Relaxed structures from a DFT study of Y on La's site next to interstitial O in La2O3 (P-3m1); at a 6-fold site of O

They can include metastable forms, forms that only their symmetry keeps from distorting, and reference structures, such as a clean host or a free molecule. Many lattices were held, and may come from another functional. Learned potentials proposed many of the starting structures, and made any amorphous part.

A supercell with the defect (27 La, 43 O and 1 Y atoms), relaxed in r2SCAN:
71
Lattice="9.8381 -3.408 0 1.9676 -10.224 -6.127 -1.9676 10.224 -6.127" pbc="T T T"
La 0.079 2.251 -10.781
La 7.853 -4.582 -10.737
La 1.959 -1.134 -10.725
La 6.023 -1.18 -10.65
O 9.844 -5.665 -10.082
O 7.966 -2.327 -10.055
O 3.967 -2.247 -10.08
O 2.014 1.131 -10.035
O 5.952 1.141 -9.996
O 5.748 -8.035 -8.294
O 9.816 -7.96 -8.315
O 7.843 -4.593 -8.288
O 3.933 -4.544 -8.3
O 0.028 2.264 -8.266
O 7.896 2.298 -8.27
O 1.964 -1.154 -8.243
O 5.953 -1.16 -8.242
O 3.954 2.305 -8.241
La 7.842 -9.059 -7.683
La 1.961 -5.673 -7.647
La 5.867 -5.742 -7.633
La 9.823 -5.696 -7.629
La 3.952 -2.28 -7.633
La 7.919 -2.323 -7.62
La 1.988 1.134 -7.625
La 5.93 1.146 -7.612
La 0.003 4.532 -7.645
La 3.95 4.579 -7.613
O 5.251 -10.405 -6.574
O 7.802 -6.862 -6.167
O 9.785 -3.425 -6.15
O 9.864 -10.26 -6.135
O 3.919 -6.788 -6.078
O 1.95 -3.456 -6.142
O 5.894 -3.43 -6.109
O 3.937 0.001 -6.127
O 7.884 0.033 -6.105
O 1.967 3.438 -6.105
O 5.921 3.458 -6.116
O 3.969 6.799 -6.097
O 0.024 6.874 -6.143
O 6.389 -9.992 -5.76
La 1.925 -1.151 -4.685
La -0.033 2.322 -4.655
La 9.842 -7.977 -4.609
La 5.923 -7.886 -4.551
La 3.924 -4.565 -4.642
La 7.851 -4.508 -4.621
La 5.877 -1.127 -4.633
La 3.883 2.262 -4.632
La 7.86 2.288 -4.643
La 1.972 5.703 -4.624
O 1.959 -5.701 -3.95
O 9.793 -5.702 -4.013
O 3.905 -2.283 -4.001
O 7.854 -2.235 -3.968
O 1.904 1.132 -4.02
O 5.876 1.164 -3.99
O -0.007 4.582 -3.973
O 5.913 -5.635 -3.921
O 3.925 4.518 -3.948
O 1.887 -1.088 -2.316
O 3.928 -4.56 -2.185
O 7.879 -4.502 -2.169
O 5.863 -1.127 -2.179
O 0.029 2.281 -2.211
Y 1.844 1.098 -1.744
La 3.883 -2.302 -1.596
La 9.841 -5.642 -1.537
La 7.873 -2.234 -1.512
O 0.092 0.085 -0.091

A supercell with the defect (27 La, 43 O and 1 Y atoms), relaxed in HSE06:
71
Lattice="9.8381 -3.408 0 1.9676 -10.224 -6.127 -1.9676 10.224 -6.127" pbc="T T T"
La 0.078 2.26 -10.773
La 7.832 -4.585 -10.727
La 6.016 -1.171 -10.651
La 1.945 -1.139 -10.722
O 9.831 -5.664 -10.083
O 7.962 -2.322 -10.065
O 3.963 -2.238 -10.087
O 2.017 1.135 -10.047
O 5.957 1.144 -9.998
O 5.732 -8.048 -8.292
O 9.818 -7.955 -8.317
O 7.83 -4.59 -8.296
O 3.934 -4.532 -8.307
O 1.957 -1.154 -8.252
O 5.952 -1.158 -8.257
O 0.028 2.262 -8.275
O 7.895 2.294 -8.272
O 3.955 2.302 -8.246
La 7.843 -9.05 -7.693
La 1.966 -5.665 -7.653
La 0 4.529 -7.65
La 5.859 -5.75 -7.638
La 9.811 -5.691 -7.643
La 3.952 -2.271 -7.649
La 7.918 -2.323 -7.636
La 1.989 1.134 -7.643
La 5.931 1.145 -7.622
La 3.956 4.579 -7.619
O 5.259 -10.416 -6.551
O 7.783 -6.866 -6.188
O 9.767 -3.434 -6.16
O 9.881 -10.259 -6.133
O 1.945 -3.454 -6.137
O 5.902 -3.414 -6.096
O 3.933 -0.004 -6.134
O 7.888 0.039 -6.105
O 1.96 3.418 -6.095
O 5.923 3.465 -6.126
O 3.973 6.776 -6.078
O 0.019 6.872 -6.137
O 3.925 -6.72 -6.047
O 6.39 -9.976 -5.788
La 1.92 -1.169 -4.683
La 9.849 -7.979 -4.597
La 3.93 -4.572 -4.63
La 7.849 -4.494 -4.611
La 5.876 -1.131 -4.617
La -0.027 2.326 -4.641
La 3.868 2.251 -4.619
La 7.859 2.287 -4.633
La 1.972 5.707 -4.615
La 5.931 -7.883 -4.543
O 9.782 -5.706 -4.015
O 3.905 -2.28 -3.994
O 7.859 -2.225 -3.955
O 1.897 1.109 -4.017
O 5.872 1.166 -3.987
O -0.007 4.583 -3.967
O 1.957 -5.698 -3.938
O 5.923 -5.634 -3.912
O 3.916 4.503 -3.942
O 1.884 -1.113 -2.321
O 3.929 -4.564 -2.174
O 7.88 -4.493 -2.169
O 5.862 -1.13 -2.169
O 0.047 2.283 -2.204
Y 1.84 1.057 -1.753
La 3.875 -2.305 -1.607
La 9.829 -5.649 -1.546
La 7.884 -2.228 -1.516
O 0.108 0.089 -0.111

A supercell with the defect (27 La, 43 O and 1 Y atoms), relaxed in PBEsol:
71
Lattice="9.8381 -3.408 0 1.9676 -10.224 -6.127 -1.9676 10.224 -6.127" pbc="T T T"
La 0.076 2.265 -10.772
La 7.836 -4.584 -10.73
La 1.956 -1.137 -10.727
La 6.019 -1.177 -10.65
O 9.838 -5.663 -10.083
O 7.965 -2.324 -10.055
O 3.967 -2.245 -10.08
O 2.01 1.133 -10.04
O 5.95 1.141 -10.001
O 5.729 -8.042 -8.297
O 9.81 -7.959 -8.319
O 7.833 -4.591 -8.301
O 3.935 -4.536 -8.306
O 1.963 -1.156 -8.258
O 5.955 -1.159 -8.256
O 0.029 2.266 -8.271
O 7.89 2.294 -8.278
O 3.951 2.302 -8.247
La 7.832 -9.052 -7.689
La 1.96 -5.66 -7.653
La 5.865 -5.747 -7.636
La 9.814 -5.691 -7.644
La 3.954 -2.274 -7.646
La 7.922 -2.327 -7.632
La 1.986 1.128 -7.64
La 5.927 1.144 -7.622
La -0.001 4.535 -7.648
La 3.96 4.58 -7.617
O 5.257 -10.424 -6.574
O 7.777 -6.867 -6.191
O 9.768 -3.443 -6.172
O 9.888 -10.263 -6.127
O 1.939 -3.455 -6.14
O 5.906 -3.421 -6.097
O 3.934 -0.006 -6.136
O 7.886 0.048 -6.095
O 1.959 3.426 -6.082
O 5.922 3.465 -6.126
O 3.979 6.772 -6.074
O 0.022 6.875 -6.146
O 3.925 -6.718 -6.027
O 6.385 -9.98 -5.765
La 1.923 -1.171 -4.686
La 9.846 -7.979 -4.599
La 3.931 -4.576 -4.632
La 7.85 -4.494 -4.612
La 5.878 -1.129 -4.619
La -0.029 2.336 -4.646
La 3.866 2.255 -4.623
La 7.853 2.287 -4.634
La 1.975 5.702 -4.616
La 5.923 -7.881 -4.543
O 9.786 -5.704 -4.008
O 3.906 -2.281 -3.995
O 7.862 -2.225 -3.957
O 1.893 1.108 -4.022
O 5.865 1.166 -3.982
O -0.01 4.59 -3.963
O 1.954 -5.694 -3.932
O 5.926 -5.632 -3.905
O 3.919 4.504 -3.938
O 1.89 -1.112 -2.321
O 3.932 -4.568 -2.18
O 7.882 -4.493 -2.173
O 5.867 -1.13 -2.175
O 0.043 2.291 -2.214
Y 1.837 1.06 -1.762
La 3.88 -2.308 -1.608
La 9.831 -5.649 -1.543
La 7.89 -2.227 -1.516
O 0.102 0.094 -0.119

A supercell with the defect (27 La, 43 O and 1 Y atoms), relaxed in RPBE:
71
Lattice="9.8381 -3.408 0 1.9676 -10.224 -6.127 -1.9676 10.224 -6.127" pbc="T T T"
La 0.079 2.245 -10.786
La 7.856 -4.578 -10.741
La 6.02 -1.179 -10.65
La 1.95 -1.141 -10.72
O 9.837 -5.67 -10.08
O 7.963 -2.323 -10.056
O 3.965 -2.245 -10.079
O 2.014 1.128 -10.037
O 5.955 1.145 -9.995
O 5.754 -8.034 -8.298
O 9.825 -7.959 -8.314
O 7.843 -4.589 -8.287
O 3.936 -4.544 -8.295
O 0.028 2.262 -8.266
O 7.899 2.299 -8.267
O 1.96 -1.156 -8.239
O 5.952 -1.158 -8.239
O 3.954 2.306 -8.238
La 7.852 -9.055 -7.689
La 1.964 -5.674 -7.645
La 5.872 -5.743 -7.634
La 9.818 -5.697 -7.625
La 3.952 -2.279 -7.632
La 7.919 -2.32 -7.619
La 1.988 1.133 -7.625
La 5.931 1.148 -7.611
La 0.004 4.528 -7.646
La 3.95 4.58 -7.611
O 5.248 -10.419 -6.565
O 7.803 -6.86 -6.176
O 9.862 -10.26 -6.14
O 3.925 -6.797 -6.079
O 1.951 -3.459 -6.138
O 5.895 -3.427 -6.107
O 9.783 -3.424 -6.148
O 3.936 0 -6.127
O 7.89 0.034 -6.107
O 1.967 3.438 -6.106
O 5.923 3.462 -6.123
O 3.963 6.804 -6.101
O 0.023 6.87 -6.136
O 6.402 -9.975 -5.768
La 1.924 -1.153 -4.685
La -0.032 2.323 -4.655
La 9.845 -7.978 -4.61
La 3.923 -4.567 -4.646
La 7.851 -4.504 -4.623
La 5.876 -1.128 -4.635
La 3.886 2.264 -4.636
La 7.866 2.287 -4.647
La 1.973 5.705 -4.625
La 5.921 -7.883 -4.55
O 1.96 -5.705 -3.955
O 9.79 -5.704 -4.017
O 3.904 -2.284 -4.004
O 7.854 -2.232 -3.97
O 1.907 1.132 -4.022
O 5.881 1.166 -3.998
O 3.927 4.519 -3.953
O -0.003 4.581 -3.971
O 5.914 -5.633 -3.924
O 1.883 -1.09 -2.312
O 3.928 -4.563 -2.185
O 7.878 -4.5 -2.169
O 5.862 -1.127 -2.181
O 0.03 2.28 -2.204
Y 1.852 1.103 -1.745
La 3.885 -2.308 -1.598
La 9.836 -5.643 -1.535
La 7.869 -2.232 -1.51
O 0.073 0.074 -0.071
